First-principles data

Formula & Symmetry & Method & NN V–O separation [Å] & NN Ti–O separation [Å] & NN Co–O separation [Å] \\
\hline
CoTiV4O12 & C2 & r2SCAN+U & 1.68 & 1.89 & 2.08 \\